Simulation summary

Crystal & Symmetry & System & Theory & Remark & Result \\
\hline
surface reaction of adsorbed SiH4 with adsorbed Cl, giving adsorbed SiH3 and HCl, on Si-terminated tetragonal WSi2(112) carrying 8.0 pre-adsorbed Cl per nm² & - & slab area 1.24 × 10⁻¹⁴ cm² per cell & r2SCAN+rVV10//rev-vdW-DF2 & the same calculation in rev-vdW-DF2 missed its lab check on clean surfaces' barriers; the layer has a lower arrangement that the search missed; the barrier may be too high, as the path starts above the reactants' lowest state; the surface itself rearranges; the layer rearranges into a higher form than its reference, and a lower one may exist; may include a further rebuilding of the surface & energy of the transition state less that on the clean surface, both relative to the gas 1.35 eV \\
gas-phase conversion of SiH2Cl2 to SiHCl2SCH3 via protonolysis by CH3SH with release of H2 & - & - & ωB97X-D3(BJ) & - & activation entropy at 298 K and 1 bar (from separated reactants, singlet path) -160.1 J/(mol K); zero-point contribution to the activation enthalpy (from separated reactants, singlet path) -3.6 kJ/mol \\
hydroxylated α-cristobalite SiO2(101) with 4.9 single silanols per nm² & - & reaction O-WCl4* + Si2H6 → O-WHCl3* + SiH2(SiH3)Cl (ligand swap with a co-reactant; following O-H* + WCl5 → O-WCl4* + HCl; the grafted W is bonded to one O and one OH of the surface), slab model with a 1.63 nm² lateral cell & transition-state theory on HSE06-D3(BJ)//r2SCAN+rVV10 with a ωB97M-V cluster correction & not checked against measurements; the reference surface relaxed to a lower form & log10 of the rate of crossing the barrier in s⁻¹ (from the gas at 1 Torr, per free site, 100 °C) -5.3; log10 of the rate of crossing the barrier in s⁻¹ (from the gas at 1 Torr, per free site, 200 °C) -3.6; log10 of the rate of crossing the barrier in s⁻¹ (from the gas at 1 Torr, per free site, 300 °C) -2.5; log10 of the rate of crossing the barrier in s⁻¹ (from the gas at 1 Torr, per free site, 400 °C) -1.7; log10 of the rate constant of crossing the barrier in s⁻¹ (from the adsorbed state, 100 °C) -0.1; log10 of the rate constant of crossing the barrier in s⁻¹ (from the adsorbed state, 200 °C) 2.6 \\
FeCl2(10-14) & - & reaction Fe* + pyridine(g) → Fe(py)* (py = pyridine) at a top Fe atom (originally bonded to 5 Cl), 1.50 nm² cell & RPBE//r2SCAN+rVV10 & not checked against measurements; its electronic state is in doubt & reaction energy of the ligand's uptake -0.51 eV \\
hydroxylated (-111) surface of monoclinic ZrO2 with 4.5 bridging OH groups per nm² & - & surface Zr atom (bonded to 6 O; 1.4 Å below the adsorbate-free surface's top heavy atom) beside intact adsorbed NH3, at a coverage of 0.75/nm² & r2SCAN on r2SCAN+rVV10 geometries & a bond of the surface opens & Bader charge of Zr (ground state) 2.64 e; Bader charge of Zr (with the core hole, counting its charge) 2.68 e \\
4H-SiC & P63mc & Mg_Si–Mg_Si pair, hk configuration on the Si sublattice, M = 2 μB (q = 0) and 3 μB (q = -1), metastable geometry in the -1 charge state & DFT (r2SCAN) & the spin is unsure; may be a broken-symmetry spin state; from an extrapolated curve; such barriers missed their lab check, and real ones can be far lower & classical capture barrier from the configuration-coordinate curves (hole capture at charge -1) 0.09 eV \\
amorphous 3:2:1 indium-gallium-zinc oxide & - & O atom (bonded to 3 In and 1 Zn at 1.89 to 2.41 Å), melt-quench model no. 8, without defects & LAK on r2SCAN geometries & such values missed their lab check; a learned potential made the glass & quadrupole coupling C_Q of ¹⁷O 2.26 MHz \\
clean InSb(110) & - & reaction SiH4(g) → SiH3* + H* (dissociative adsorption; SiH3 goes to the Sb atom and H to the In atom) at two bonded surface atoms (bare In and bare Sb), 1.80 nm² cell & rev-vdW-DF2//r2SCAN+rVV10 & r2SCAN+rVV10 missed its lab check on barriers & activation barrier (from the adsorbed state) 1.32 eV; transition-state energy (relative to the separated reactants) 1.06 eV; reverse barrier 0.32 eV; overall barrier (largest rise from any state to a later one) 1.32 eV \\
nitrogen at a Σ5 (001) twist grain boundary in face-centered cubic iridium & - & interstitial impurity, 1.35 impurity atoms per nm² & PBEsol + Landauer transport & the same calculation in r2SCAN missed its lab check on pure metals' clean boundaries; may not be converged & specific resistance added to the clean boundary's -0.013 fΩ m²; specific resistance 0.588 fΩ m²; mean electron reflection probability 54.6 %; Landauer conductance per area 0.9274 ×10¹⁵ S/m² \\
TiN & Fm-3m & (100) cleavage through a layer of substitutional Fe on Ti sites, Fe coverage 2.79 nm⁻², i.e. 1 per 4 surface primitive cells, neutral supercell, 2.12 Å interplanar spacing at the cut, both fracture faces terminated by Ti and N & RPBE on rescaled r2SCAN geometries & not checked against measurements & change in the rigid work of separation per Fe atom (from the pure crystal's) -0.24 eV; peak traction (in rigid separation, estimated at r2SCAN's peak opening) 25.9 GPa; relative change in the peak traction (from the pure crystal's, estimated at r2SCAN's peak opening) -4.0 % \\
the aqueous cleavage of the Si-N bond of SiF3-NHSiH3 (a cluster model of silicon nitride) by H3PO4 with H3O⁺ & - & 3 further explicit waters, etchant at 1 mol/L, its parts already together, associative path & r2SCAN-D4/SMD//B3LYP-D4 & this method missed its lab check & Gibbs energy of the reactant complex relative to the separated reactants (25 °C) 36.5 kJ/mol; Gibbs energy of the first intermediate relative to the separated reactants (adduct, 25 °C) 24.7 kJ/mol; Gibbs energy of the second transition state relative to the separated reactants (H transfer, 25 °C) 33.0 kJ/mol; Gibbs energy of the second intermediate relative to the separated reactants (adduct, 25 °C) -7.3 kJ/mol; Gibbs energy of the third transition state relative to the separated reactants (Si-O forms and H transfer, 25 °C) 5.2 kJ/mol; Gibbs energy of the third intermediate relative to the separated reactants (adduct, 25 °C) -30.2 kJ/mol \\
clean In0.5Ga0.5As(110) & - & O atom (bonded to H and C; donating an H bond to O) of intact adsorbed hexafluoroacetylacetone (enol), at a coverage of 0.69/nm² & r2SCAN on r2SCAN+rVV10 geometries & the alloy is an ordered stand-in & Bader charge of O (ground state) -1.24 e; Bader charge of O (with the core hole, counting its charge) -0.76 e; adsorbate's gain of Bader electrons with the core hole (which overstates the charge transfer) 0.37 \\
MoOCl4 adsorbed on H-terminated Si(111), with one H on each top Si atom & - & molecular adsorption, coverage 0.87 nm⁻² & r2SCAN+rVV10 & the gap nearly closes, so it's sensitive to the cell and method & deformation energy of the surface 0.02 eV; deformation energy of the adsorbate 0.02 eV; interaction energy of the deformed adsorbate and surface -0.65 eV; nonlocal dispersion term of the adsorption energy -0.32 eV; zero-point energy change on adsorption 0.00 eV; highest harmonic wavenumber of the adsorbate 1058 cm-1 \\
initially bare Al(111), then modified (added O: 3.6 per nm²) & - & recoil ejection of Al from the surface, kick along the outward normal to the Al atom, which has 6 Al-Al and 2 Al-O bonds to the surface and lies 0.61 Å below the highest atom, 0.83 nm² cell at 0 K & r2SCAN molecular dynamics & not checked against measurements & outward kinetic energy left to the Al once it has escaped (estimated after a recoil of 6.779 eV) 0.12 eV; outward kinetic energy left to the Al once it has escaped (estimated after a recoil of 9.051 eV) 2.59 eV \\
aqueous OH⁻-induced Ge–Ge bond cleavage in Ge(OGeH3)(GeH3)2–GeH3, a cluster model for germanium beneath its native oxide & - & 1 M etchant, +3 explicit H2O, direct reaction, no adduct formed & ωB97M-V/SMD//B3LYP-D4 & this method missed its lab check; ωB97M-V's barriers for Ge and SiGe are far above those from measured etch rates & gas-phase electronic part of the Gibbs energy barrier at 25 °C -51.2 kJ/mol; continuum solvation part of the Gibbs energy barrier at 25 °C 75.3 kJ/mol; zero-point part of the Gibbs energy barrier at 25 °C 0.0 kJ/mol; thermal enthalpy part of the Gibbs energy barrier at 25 °C -2.2 kJ/mol; entropic (-TΔS) part of the Gibbs energy barrier at 25 °C 60.9 kJ/mol \\
N2 adsorbate on D0₂₃-type ZrAl3(110), Al termination & - & - & detailed balance with unit sticking on r2SCAN+rVV10//rev-vdW-DF2 & the same calculation in rev-vdW-DF2 missed its lab check on binding energies & log10 of the desorption rate constant in s⁻¹ (200 °C) 10.3; log10 of the desorption rate constant in s⁻¹ (300 °C) 11.4; log10 of the desorption rate constant in s⁻¹ (400 °C) 12.1 \\
beta-Ga2O3 & C2/m & Re on Ga's site, on the Ga site with 6 O neighbours at a mean 2.00 Å, net spin 2 μB at charge +2 and 3 μB at charge +1 & HISS + one-dimensional multiphonon theory with HSE06 coupling & the carrier changes its orbital on the way; other routes probably dominate; such values missed their lab check badly, and real capture can be far faster & direct multiphonon capture cross-section at 300 K (electron capture at charge +2) 1.8e-23 cm² \\
A-La2O3 & - & Si_La–F_O pair, charge +1, spin 1/2, on the O site with 6 La at a mean 2.73 Å, about C1 symmetry, nucleus: F with 5 La at 2.55 to 2.89 Å, part of the defect, 2.73 Å from the atom with the most spin & hybrid DFT (HSE06) & this charge is never the stable one; the cell is far too small for this state & net spin on the atom (in its Voronoi cell) 0.002 electrons \\
bare Ru(0001) surface & - & band of the antisymmetric Ru-O stretch of O bonded to C and three Ru (mixed with the skeletal bend at Ru bonded to O and 9 Ru; 2 modes per cell) at the reacting site before the step OMe* → O* + CH3* (earlier: OMe is adsorbed alone), computational cell 1.0 nm² in area & rev-vdW-DF2 & such values missed their lab check in r2SCAN+rVV10 & harmonic wavenumber (intensity-weighted mean) 325 cm-1 \\
NiSi & Pnma & bromine interstitial migration, ground state Br on a Si site with the Si kicked out, highest saddle point for migration along [010], Br coordinated by 3 Ni and 3 Si, host Ni and Si displaced from lattice sites & DFT (r2SCAN) & - & shortest Br-Ni distance 2.23 Å; shortest Br-Si distance 2.46 Å; distance of Br from the nearest ideal Si site (a vacated one) 0.96 Å; distance of Br from the nearest vacated Ni site 1.5 Å \\
a single Ag adatom on Ag(110) & - & - & r2SCAN+rVV10 & - & distance to the nearest Ag atom (at the easiest hop's saddle) 2.64 Å; height above the clean surface's outermost atom (at the easiest hop's saddle) 1.22 Å; Bader charge (at the easiest hop's saddle) -0.01 e; magnitude of its Hirshfeld spin moment (at the easiest hop's saddle) 0.00 μB \\
a-InZnO (In:Zn = 1:5) & - & Zn atom (bonded to 4 O; 3.73 Å from the defect) at an O vacancy holding two H (charge +2; as one H on metal and a hydroxyl; the missing O was bonded to 4 Zn; nearest metals Zn at 1.9 Å, Zn at 2.0 Å, Zn at 2.2 Å, Zn at 2.4 Å and Zn at 2.7 Å) & DFT (r2SCAN) & such values missed their lab check; a learned potential made the glass & quadrupole coupling C_Q of ⁶⁷Zn 29.1 MHz; field-gradient asymmetry η 0.42 \\
tetragonal (P42/nmc) HfO2 with Mg on 3.12% of the cation sites and Mo on 3.12% of the cation sites & - & stress-free, one quasi-random Hf30MgMoO64 cell & r2SCAN+rVV10 & not checked against measurements & shortest edge of the pseudocubic cell 5.049 Å; middle edge of the pseudocubic cell 5.050 Å; longest edge of the pseudocubic cell 5.178 Å \\
gaseous Al2(C12H18N2O2)(Me)4 (C12H18N2O2 has SMILES CC([O-])=CC(C)=NCCN=C(C)C=C(C)[O-]) & - & from the P-1 structure with 1 formula unit per primitive unit cell & rev-vdW-DF2 & - & lowest harmonic wavenumber 10 cm-1 \\
amorphous In-Ga oxide (In:Ga = 1:5) & - & In atom (bonded to 4 O; to 5 O without the defect; 3.70 Å from the defect) at an O vacancy with two H 4.0 and 5.8 Å away (charge +2; as one H on metal and a hydroxyl; the missing O was bonded to 3 Ga; the metals nearest to the vacant site are Ga at 2.1 Å, Ga at 2.2 Å, Ga at 2.6 Å, Ga at 2.8 Å and Ga at 3.0 Å) & DFT (r2SCAN) & not checked against measurements; a learned potential made the glass; includes a lasting rearrangement of the glass; without the cell's charged background, about 0.2 eV higher per unit of positive charge; with the core hole its sign may differ & initial-state In 1s binding-energy shift (relative to its element's mean in the defect-free film) 0.59 eV; initial-state In 1s binding-energy shift (relative to the same atom without the defect) 0.08 eV \\
wurtzite AlN & P63mc & point defect Os_Al, charge -2, spin 3/2, about C3v symmetry, nucleus: Al with 4 N at 1.82 to 1.93 Å, 2.84 Å from the atom with the most spin, mean of 3 alike & hybrid DFT (HSE06) & - & quadrupole coupling eQVzz/h of ²⁷Al -6.29 MHz; field-gradient asymmetry η 0.70; net spin on the atom (in its Voronoi cell) 0.029 electrons; net s spin on the atom (in its PAW sphere) 0.001 electrons; net p spin on the atom (in its PAW sphere) 0.003 electrons; net d spin on the atom (in its PAW sphere) 0.005 electrons \\
fluorinated (-111) face of monoclinic-phase HfO2 carrying 18.3 fluorine atoms per square nanometer & - & C atom (bonded to H, N and 2 C; one of 2 alike) of intact adsorbed SiH3(NiPr2), at a coverage of 0.76/nm² & r2SCAN ΔSCF on r2SCAN+rVV10 geometries & its lab check passed, but had no case like this; the surface is metastable, as it has a lower form; a bond of the surface opens & core-level C 1s binding energy (from the vacuum level of the adsorbate-free surface, calibrated to one measured line) 291.37 eV \\
c-In2O3 & - & point defect Te_O, spin-polarized, total moment 0 μB at charge state +2 and 1 μB at charge state +1 & DFT (r2SCAN) & one charge is never the lowest (negative U); the host also self-traps holes; from an extrapolated curve; such barriers missed their lab check, and real ones can be far lower & Marcus capture barrier (hole capture at charge +1) 0.07 eV \\
MoP & P-6m2 & gold diffusion by exchange with a vacancy, occupying the Mo lattice site, associated with a missing Mo atom & PBEsol on r2SCAN geometries & not checked against measurements; a structure wasn't relaxed in its final electronic state; a saddle isn't fully relaxed; activation energies built on it missed their lab check & migration barrier (within the (001) plane) 4.06 eV; upper bound on the migration barrier (in all three dimensions) 5.72 eV; top of the highest hop in which the guest moves (above the lowest guest-vacancy pair) 0.28 eV \\
surface reaction SiH2I2* → SiHI2* + H* over IrSi(011), Si-terminated, axes b < a < c, with a preadsorbed Si density of 7.6 per nm² & - & slab area 1.57 × 10⁻¹⁴ cm² per cell & harmonic transition-state theory on optB88-vdW//rev-vdW-DF2 & the same calculation in rev-vdW-DF2 missed its lab check on clean surfaces' barriers & log10 of the forward rate constant in s⁻¹ (200 °C) 11.0; log10 of the forward rate constant in s⁻¹ (300 °C) 11.2; log10 of the forward rate constant in s⁻¹ (400 °C) 11.4; log10 of the backward rate constant in s⁻¹ (300 °C, per site at unit coverages) -7.4; log10 of the reaction probability per collision from the gas (300 °C) -0.3 \\
clean RuAl(110) surface & - & ordered monolayer of the thiol C6H6S (R-SH → RS* + ½ H2, R = phenyl), Γ = 3.99 molecules nm⁻², 2/cell & rev-vdW-DF2 & this kind of calculation missed its lab check; r2SCAN+rVV10's magnetism here may be an artefact; such changes were mostly too negative; a ring has leant over, and binds through its carbons & change in work function on coating -1.63 eV \\
H3O⁺-mediated In–O bond hydrolysis in In(OH)F(H2O)–OIn(OH)2(H2O) (In2O3 cluster model) in aqueous solution & - & hydrolysis reaction, 3 additional explicit waters, etchant concentration 1 mol/L & r2SCAN-D4/SMD//B3LYP-D4 & this method missed its lab check; the change with temperature is unreliable; the metal has fewer neighbors than in many solids, so may react far more easily than its film; the metal may hold too few waters; ωB97M-V's barriers on metals are below measured ones; forms with a further bridge, which can be much lower, were left out & log10 of the Eyring rate per bond in s⁻¹ (80 °C, 1 mol/L of etchant) 6.9; log10 of the Eyring rate per bond in s⁻¹ (160 °C, 1 mol/L of etchant) 7.9 \\